First-principles data

hexagonal Re₂RuC (P6̄m2); DFT (r2SCAN); V/N 12.1 Å3/atom
monoclinic strontium manganate(VI) (P2₁/c); r²SCAN+U (remark: the magnetic order is undecided); largest atomic magnetic moment 0.85 μ_B; saturation magnetisation μ_0M_s 0.14 T; energy by which FM order is favored over the best competing order 1 meV per magnetic atom
cubic Li₂PtSn(111) surface (F4̄3m); r²SCAN+rVV10; surface energy σ 0.97 J/m²
Ac2Th (I4/mmm); r²SCAN+rVV10; calculated VBM–CBM gap 0.00 eV
rhombohedral Ru₂HfGa (R3̄m); DFT (r2SCAN); formation energy -0.64 eV/atom
RbInO2 (R-3m); the study of doping limits (r²SCAN, against HSE06's band edges); Fermi-level limit for hole doping, measured upward from the top of the valence band 0.76 eV; n-type doping limit below the conduction band minimum 0.20 eV
orthorhombic Y₂ScSi₂ (Pnma); DFT (r2SCAN) (remark: the magnetic order is undecided); largest atomic magnetic moment 0.15 μ_B; saturation magnetisation μ_0M_s 0.09 T; spin polarization ratio at the Fermi energy (absolute value) 74 %
trigonal CrRhTe₂ (P3̄m1); DFT (r2SCAN); Wulff-averaged surface energy 0.50 J/m²; Wulff area ratio A_{hkl}/A_total for the dominant form 39 %; flatness of the minimum-surface-energy crystal shape 1; elongation of the Wulff shape 1.02; particle sphericity from the Wulff construction 0.94; formation energy E_f of 5 nm NPs -0.236 eV/atom
orthorhombic Mg₈SbTe₆I (Pmn2₁); r²SCAN+rVV10; formation energy -0.93 eV/atom
monoclinic nickel molybdate (P2/c); r²SCAN+U+rVV10; mass per unit volume 5.23 g/cm3; decomposition energy (negative if stable) 67 meV per atom
tetragonal Zr₄NiGe(211) surface (I422), nonmagnetic calculation; DFT (PBEsol); surface energy σ 1.87 J/m²
orthorhombic RbGa₂AlF₈ (Cmme); r²SCAN+rVV10; shear modulus of elasticity 28 GPa; E-modulus 71 GPa
rhombohedral AlGeTe (R3̄m); an optimally tuned hybrid with spin-orbit coupling; calculated VBM–CBM gap 1.25 eV
trigonal copper monotelluride (P3̄m1); r²SCAN+D4; shear modulus of elasticity 11 GPa; E-modulus 30 GPa
monoclinic B₃AsP₂ (Cc); hybrid DFT (HSE06); calculated VBM–CBM gap 1.88 eV
orthorhombic YMg₂Ni (Cmcm); DFT (r2SCAN); magnetic moment per atom 0.00 Bohr magnetons per atom
triclinic MgInAl₂AsSe₄ (P1), nitrogen at the selenium position (NSe); r²SCAN+rVV10, against HSE06's band edges; nitrogen acceptor ionization energy 0.59 eV; deepest defect transition level, from the nearer of the VBM and CBM 0.59 eV
V13S27 (P21); r²SCAN+rVV10; exfoliation energy 18.5 meV Å⁻²
rhombohedral Al₂C (R3̄m); DFT (r2SCAN); mass per unit volume 2.76 g/cm3; decomposition energy (negative if stable) 143 meV per atom; cohesive energy 4.96 eV/atom; density of states at the Fermi level 0.16 per eV per atom
Sr3Al2O6 (I4/mmm); DFT (r2SCAN); V/N 12.9 Å3/atom
tetragonal ZnIn₂SiP₄(100) surface (I4̄); the study of adsorption in HSE06 (starting from r²SCAN+rVV10's structures); E_ads(H) from HSE06 -0.49 eV
antiperovskite Co₃AlC(310) surface; DFT (r2SCAN); electron work function 4.71 eV
CsAlTe2 (C2/c); r²SCAN+rVV10; V/N 39.1 Å3/atom
hexagonal bismuth trifluoride (P6₃/mmc); hybrid DFT (HSE06); calculated VBM–CBM gap 5.18 eV